Simulation summary

trigonal Ge4SSe6Te in P3m1, No. 156 was studied in r2SCAN+D3(BJ), where its E_form equals -0.14 eV atom⁻¹.